Simulation summary

DFT (PBEsol) run on adsorbate-free Ru(0001), band of the umbrella of CH3 bonded to Si (one mode per cell) at the reacting site before the step SiMe3* → SiMe2* + Me* (earlier: SiMe3(NMe2) dissociates at its bond to NMe2), 1.0 nm² per periodic cell (remark: not checked against measurements) finished: IIR per cell (E ⊥ surface) = 2.4 km/mol
DFT (PBEsol) run on α-cristobalite SiO2(101) with 4.9 single silanols per nm², band of the O-H stretch of hydrogen-bonded OH bonded to Si (one mode per cell) at the reacting site before the step Zn-O-H* + HfCl4 → Zn-O-HfCl3* + HCl (earlier: ZnMe2 binds at O-H and loses Me as CH4, then H2O replaces the grafted group's Me with OH, releasing CH4), 1.6 nm² cell (remark: not checked against measurements) finished: IIR per cell (E ⊥ surface) = 370 km/mol
r2SCAN+rVV10 run on amorphous HfO₂ with 6.7 OH/nm², band of the bend of OH bonded to two Hf (mixed with the antisymmetric Hf-O stretch of OH bonded to two Hf; the 5th highest in wavenumber of 6 such; 3 modes per cell) at the reacting site before the step O-H* + O-HfCl3* → (O)2HfCl2* + HCl (earlier: HfCl4 binds at O-H and loses Cl as HCl), 1.2 nm² per periodic cell (remark: not checked against measurements; one small patch, and a learned potential made the glass) finished: IIR per cell (E ⊥ surface) = 68 km/mol
DFT (PBEsol) run on clean Ge(001)-2×1, band of the Ge-H stretch of GeH bonded to three Ge (one mode per cell) at the reacting site after the step SiH2Cl2(g) → SiHCl2* + H* (at the two atoms of one dimer (bare Ge and bare Ge)), 2.6 nm² cell (remark: not checked against measurements; the product may have lower forms; rough, from few k-points) finished: in-plane IR intensity per cell (x + y) = 7.5 km/mol
DFT (PBEsol) run on hydroxylated α-Al2O3(0001), with 15.3 bridging OH per nm², band of the bend of CH bonded to two C (the 5th highest in wavenumber of 9 such; 2 modes per cell) at the reacting site after the step O-H* + SiPh(OMe)3 → O-SiPh(OMe)2* + MeOH, 1.4 nm² cell (remark: not checked against measurements; the product may have lower forms; rough, from few k-points) finished: in-plane IR intensity per cell (x + y) = 3.6 km/mol
r2SCAN+rVV10 run on (0001) surface of β-Si₃N₄ bearing 6.0 NH₂ and 6.0 NH per square nanometer, band of the antisymmetric Si-N stretch of NH bonded to two Si (one mode per cell) at the reacting site before the step N-H* + Si(nPr)Cl3 → N-Si(nPr)Cl2* + HCl, 1.5 nm² per periodic cell (remark: not checked against measurements; less sure, as it couples to atoms that were held) finished: IIR per cell (E ⊥ surface) = 2.7 km/mol
DFT (PBEsol) run on amorphous InGaZnO₄ with 6.9 OH/nm², band of the skeletal bend at Si bonded to four O (mixed with the skeletal bend at O bonded to C and Si; rock of CH3 bonded to C; the higher in wavenumber of 2 such; one mode per cell) at the reacting site after the step O-H* + Si(OEt)4 → O-Si(OEt)3* + EtOH, 1.2 nm² per periodic cell (remark: not checked against measurements; one small patch, and a learned potential made the glass; the product may have lower forms; rough, from few k-points) finished: in-plane IR intensity per cell (x + y) = 52 km/mol
rev-vdW-DF2 run on Si(111), with one OH on each top Si atom, band of the Si-O stretch of OH bonded to Hf and Si (2 modes per cell) at the reacting site after the step O-H* + HfCl4 → O-HfCl3* + HCl, 1.2 nm² cell (remark: not checked against measurements; an idealized termination; the product may have lower forms) finished: IIR per cell (E ⊥ surface) = 25 km/mol
r2SCAN+rVV10 run on clean β-Ga₂O₃(010) slab, band of the symmetric C-H stretch of CH3 bonded to Si (3 modes per cell) at the reacting site after the step SiMe3(NMe2) → SiMe3* + NMe2*, 1.4 nm² per periodic cell (remark: not checked against measurements; the product may have lower forms) finished: IIR per cell (E ⊥ surface) = 2.2 km/mol
r2SCAN+rVV10 run on adsorbate-free Rh(111), band of the antisymmetric deformation of CH3 bonded to Al (mixed with the antisymmetric deformation of CH3 bonded to Al and Rh; 2 modes per cell) at the reacting site before the step Cl* + AlMe2* → AlMe2Cl (earlier: AlMe2Cl monomer dissociates at its bond to Cl), 1.0 nm² per periodic cell (remark: not checked against measurements) finished: IIR per cell (E ⊥ surface) = 0.0 km/mol
rev-vdW-DF2 run on adsorbate-free W(110), band of the antisymmetric C-H stretch of CH3 bonded to N (mixed with the C-H stretch of CH3 bonded to Si and W; 2 modes per cell) at the reacting site after the step SiMe3(NMe2) → SiMe3* + NMe2*, 1.1 nm² per periodic cell (remark: not checked against measurements; the product may have lower forms) finished: IIR per cell (E ⊥ surface) = 2.4 km/mol
rev-vdW-DF2 run on AlN(10-10), with one NH2 on each top Al and one H on each top N, band of the rock of NH2 bonded to Al and Hf (mixed with the antisymmetric Al-N stretch of NH bonded to three Al; one mode per cell) at the reacting site after the step N-H* + N-Hf(NH2)3* → (N)2Hf(NH2)2* + NH3 (earlier: HfCl4 binds at N-H and loses Cl as HCl, then NH3 replaces the grafted group's Cl with NH2, releasing HCl (three times)), 0.9 nm² cell (remark: not checked against measurements; the product may have lower forms) finished: IIR per cell (E ⊥ surface) = 0.0 km/mol
rev-vdW-DF2 run on adsorbate-free Mo(110), band of the Mo-C stretch of CH3 bonded to In and Mo (one mode per cell) at the reacting site after the step InMe3 → InMe2* + Me*, 1.1 nm² per periodic cell (remark: not checked against measurements; the product may have lower forms) finished: IIR per cell (E ⊥ surface) = 4.6 km/mol
r2SCAN+rVV10 run on hydroxylated hexagonal La₂O₃(0001) surface with 10.0 OH/nm², band of the bend of OH bonded to three La (the lower in wavenumber of 2 such; one mode per cell) at the reacting site before the step O-H* + SiMe3(NMe2) → O-SiMe3* + HNMe2, 1.2 nm² per periodic cell (remark: not checked against measurements; one of several forms of this termination) finished: IIR per cell (E ⊥ surface) = 0.0 km/mol
r2SCAN+rVV10 run on adsorbate-free Ir(111), band of the umbrella of CH3 bonded to Pt (2 modes per cell) at the reacting site after the step Pt(MeCp)Me3 → Pt(MeCp)Me2* + Me*, 1.0 nm² per periodic cell (remark: not checked against measurements; other bonds also changed, which the equation doesn't show; the product may have lower forms) finished: IIR per cell (E ⊥ surface) = 7.7 km/mol
r2SCAN+rVV10 run on zinc-blende ZnS(110), with one H2S for each top Zn, a third of them split into SH and H, band of the Mo-O stretch of O bonded to Mo (the higher in wavenumber of 2 such; one mode per cell) at the reacting site after the step S-H* + MoO2Cl2 → S-MoO2Cl* + HCl, 1.2 nm² cell (remark: not checked against measurements; the product may have lower forms) finished: IIR per cell (E ⊥ surface) = 70 km/mol